DFT-PBEsol gives YGeBi (space group Cmcm) a calculated band gap of 0.00 eV.

DFT-HSE06 predicts that potassium tin tribromide(100) surface (space group Cmcm) (6.4 Å film) has an electron affinity of 2.68 eV.

DFT (LDA) predicts that a Cl-on-C substitution (site 3 of 4) in hafnium tantalum carbide HfTa5C6 (space group P4/mmm) (1 in 24) has a density of states within about 0.4 eV of the Fermi level of 0.300 states/eV per atom.

DFT-PBEsol gives a S-on-P substitution in trimolybdenum phosphide (space group C2) (1 in 8) a density of states within about 0.4 eV of the Fermi level of 0.692 states/eV per atom.

DFT-PBEsol gives a (10-10)-oriented surface of titanium cobalt germanide TiCoGe (space group P63mc) (3.4 Å film) a magnetic moment of 0.38 μB/atom.

HISS gives the (100) surface of YSc2N3 (space group Pmmn) (9.7 Å film) a calculated band gap of 2.00 eV.

DFT-HSE06 gives intermetallic PtCu4(110) surface (space group I4/mmm) (7.7 Å film) a density of states within about 0.2 eV of the Fermi level of 0.284 states/eV per atom.

HISS predicts that a (100)-oriented surface of strontium technetium oxide SrTcO3 (space group C2/m) (12.2 Å film) has an ionization potential of 4.64 eV.